Computed values

MgIrGa (I4mm), -1% biaxial strain in the (001) plane; rSCAN; density of states within about 0.2 eV of the Fermi level 0.323 states/eV per atom; mean Fermi velocity 3.317 10⁵ m/s